Simulation summary

Formula & Symmetry & System & Functional & Remark & Result \\
\hline
baddeleyite-type HfO2 & - & hydrogen in an interstitial position next to hydrogen in an interstitial position, net spin 1 μB at charge +1 and 0 μB at charge 0, in a metastable form at charge 0 & DD-r2SCAN & one charge is never the lowest (negative U); a lower electronic state was found; such values missed their lab check & reorganisation energy λ for q = +1, starting at the q = 0 equilibrium geometry 0.82 eV; SHR in charge state +1, from the geometry of charge state 0 22; effective phonon energy ħΩ in charge state +1, along the +1/0 configuration coordinate 28 meV; reorganisation energy λ for q = 0, starting at the q = +1 equilibrium geometry 0.59 eV; SHR in charge state 0, from the geometry of charge state +1 15; effective phonon energy ħΩ in charge state 0, along the +1/0 configuration coordinate 27 meV \\
low quartz (SiO2) & - & hydrogen in an interstitial position, net spin 0 μB at charge +1 and 1 μB at charge 0 & HSE & one charge is never the lowest (negative U); such values missed their lab check & reorganisation energy λ for q = +1, starting at the q = 0 equilibrium geometry 5.32 eV \\
4H-SiC & - & vacant carbon site next to a vacant carbon site, on the hexagonal site of C and the quasi-cubic site of C, net spin 0 μB at charge +2 and 1 μB at charge +1 & HISS & such values missed their lab check & reorganisation energy λ for q = +2, starting at the q = +1 equilibrium geometry 0.60 eV; SHR in charge state +2, from the geometry of charge state +1 13; effective phonon energy ħΩ in charge state +2, along the +2/+1 configuration coordinate 42 meV; reorganisation energy λ for q = +1, starting at the q = +2 equilibrium geometry 0.61 eV; SHR in charge state +1, from the geometry of charge state +2 12; effective phonon energy ħΩ in charge state +1, along the +2/+1 configuration coordinate 44 meV \\
beta-Si3N4 & No. 176 & vacant silicon site next to a vacant nitrogen site, on the N site with 3 Si neighbours at a mean 1.73 Å, net spin 0 μB at charge -1 and 1 μB at charge -2, in a metastable form at charge -1 & HSE & a lower electronic state was found; one charge is never the lowest (negative U); such values missed their lab check & reorganisation energy λ for q = -1, starting at the q = -2 equilibrium geometry 0.41 eV; SHR in charge state -1, from the geometry of charge state -2 5.1; effective phonon energy ħΩ in charge state -1, along the -1/-2 configuration coordinate 56 meV; reorganisation energy λ for q = -2, starting at the q = -1 equilibrium geometry 0.45 eV; SHR in charge state -2, from the geometry of charge state -1 5.3; effective phonon energy ħΩ in charge state -2, along the -1/-2 configuration coordinate 66 meV \\
Si & - & sulfur on a lattice site, net spin 1 μB at charge +1 and 0 μB at charge 0 & r²SCAN & such values missed their lab check & reorganisation energy λ for q = +1, starting at the q = 0 equilibrium geometry 0.02 eV; SHR in charge state +1, from the geometry of charge state 0 0.46; effective phonon energy ħΩ in charge state +1, along the +1/0 configuration coordinate 36 meV; reorganisation energy λ for q = 0, starting at the q = +1 equilibrium geometry 0.02 eV; SHR in charge state 0, from the geometry of charge state +1 0.45; effective phonon energy ħΩ in charge state 0, along the +1/0 configuration coordinate 36 meV \\
GaN & - & iridium dopant on a gallium site, net spin 1 μB at charge +1 and 2 μB at charge 0 & r²SCAN & such values missed their lab check & reorganisation energy λ for q = +1, starting at the q = 0 equilibrium geometry 0.58 eV; SHR in charge state +1, from the geometry of charge state 0 21; effective phonon energy ħΩ in charge state +1, along the +1/0 configuration coordinate 22 meV; reorganisation energy λ for q = 0, starting at the q = +1 equilibrium geometry 0.55 eV; SHR in charge state 0, from the geometry of charge state +1 20; effective phonon energy ħΩ in charge state 0, along the +1/0 configuration coordinate 23 meV \\
InGaZnO4 & No. 10 & vacant indium site, with its cations ordered, on the In site with 6 O neighbours at a mean 2.19 Å, net spin 1 μB at charge 0 and 2 μB at charge -1, in a metastable form at charge 0 & HISS & may be a broken-symmetry spin state; one charge is never the lowest (negative U); such values missed their lab check & reorganisation energy λ for q = 0, starting at the q = -1 equilibrium geometry 1.42 eV; SHR in charge state 0, from the geometry of charge state -1 47; effective phonon energy ħΩ in charge state 0, along the 0/-1 configuration coordinate 27 meV; reorganisation energy λ for q = -1, starting at the q = 0 equilibrium geometry 1.52 eV; SHR in charge state -1, from the geometry of charge state 0 44; effective phonon energy ħΩ in charge state -1, along the 0/-1 configuration coordinate 31 meV \\
β-Ga2O3 & - & native gallium interstitial, net spin 1 μB at charge +2 and 0 μB at charge +1 & DD-r2SCAN & one charge is never the lowest (negative U); such values missed their lab check & reorganisation energy λ for q = +2, starting at the q = +1 equilibrium geometry 1.42 eV; SHR in charge state +2, from the geometry of charge state +1 37; effective phonon energy ħΩ in charge state +2, along the +2/+1 configuration coordinate 34 meV; reorganisation energy λ for q = +1, starting at the q = +2 equilibrium geometry 1.09 eV; SHR in charge state +1, from the geometry of charge state +2 26; effective phonon energy ħΩ in charge state +1, along the +2/+1 configuration coordinate 36 meV \\